Cu3GeO4 (Cm) by rVV10 -> magnetic moment per atom 0.14 μB per atom
MoReSe4 (P-6m2) by DFT-LDA (remark: doubtful: it includes the strain energy of another functional's geometry) -> formation energy per atom -0.41 eV atom⁻¹
MnS (I-4m2), +2% biaxial strain in the (001) plane by hybrid DFT (HSE06) -> maximum local spin moment 4.389 μB [measured: unstrained MnS (α, Fm-3m): ordered moment = 5 μB (for Mn, low temperature, neutron diffraction)]
CeYCo6B4 (P6/mmm) by DFT (PBE) (remark: doubtful: it includes the strain energy of another functional's geometry) -> formation energy per atom -0.48 eV atom⁻¹